Crystal & Space group & System & Theory & Remark & Density of states within about 0.2 eV of the Fermi level [states/eV per atom] \\
\hline
Au1 Bi2 F12 & P$\bar{1}$ & freestanding sheet, 2 layers thick & optB88-vdW & doubtful: the cells may differ in a second way, such as a distortion that only some of them made, so their differences needn't come from the stated change & 0.246 \\